DFT results

We ran r2SCAN on Ca2AgSn5 [#121] and found that its colour parameter L* is 88, its CIE 1976 a* coordinate is -1, its CIELAB b* is 1 and its chroma in the CIE L*a*b* colour space is 1.

When BaPd2GaAl2 [Cmcm] is calculated with r2SCAN, the colour parameter L* is 79, the CIE 1976 a* coordinate is -2, the CIELAB b* is 4 and the chroma in the CIE L*a*b* colour space is 4.

When LaPd2Sb2 [#139] is calculated with r2SCAN, the colour parameter L* is 78, the CIE 1976 a* coordinate is 0.00, the CIELAB b* is 5 and the chroma in the CIE L*a*b* colour space is 5.

We ran r2SCAN on Nb5ZnSn3 [#193] and found that its colour parameter L* is 76, its CIE 1976 a* coordinate is 0.00, its CIELAB b* is 4 and its chroma in the CIE L*a*b* colour space is 4.

When GaSnS3 [#4] is calculated with r2SCAN+rVV10, the colour parameter L* is 61, the CIE 1976 a* coordinate is -4, the CIELAB b* is -1 and the chroma in the CIE L*a*b* colour space is 4.

We ran r2SCAN on Mg3Au2Zn2P4 [#164] and found that its colour parameter L* is 70, its CIE 1976 a* coordinate is 0.00, its CIELAB b* is -3 and its chroma in the CIE L*a*b* colour space is 3.

When Pd8GeTe2 [#12] is calculated with r2SCAN, the colour parameter L* is 78, the CIE 1976 a* coordinate is -1, the CIELAB b* is 8 and the chroma in the CIE L*a*b* colour space is 8.

When SrSn2Te4 [#63] is calculated with r2SCAN+rVV10, the colour parameter L* is 73, the CIE 1976 a* coordinate is 2, the CIELAB b* is -3 and the chroma in the CIE L*a*b* colour space is 4.

We ran r2SCAN on BaIrIn [P21/c] and found that its colour parameter L* is 72, its CIE 1976 a* coordinate is 1, its CIELAB b* is 3 and its chroma in the CIE L*a*b* colour space is 3.

When Ca2Pd4InGe3 [#115] is calculated with r2SCAN, the colour parameter L* is 86, the CIE 1976 a* coordinate is -5, the CIELAB b* is 16 and the chroma in the CIE L*a*b* colour space is 16.

When HfPd5 [C2/m] is calculated with r2SCAN, the colour parameter L* is 79, the CIE 1976 a* coordinate is 1, the CIELAB b* is -2 and the chroma in the CIE L*a*b* colour space is 2.

When IrTeSe [P3m1] is calculated with r2SCAN+rVV10, the colour parameter L* is 68, the CIE 1976 a* coordinate is -2, the CIELAB b* is -6 and the chroma in the CIE L*a*b* colour space is 7.